Computed values

| Compound | Symmetry | System | Functional | Result |
|---|---|---|---|---|
| ordered Ta0.2Nb0.8N | Amm2 | C-on-N substitution (CN) (site 3 of 5), doped with 10% carbon | r2SCAN | DOS near EF (about ±0.4 eV) 0.260 states/eV per atom |
| GaAlNAs | R3m | (11-20) surface, 7.0 Å film | PBEsol | surface formation energy 0.23 J/m2 |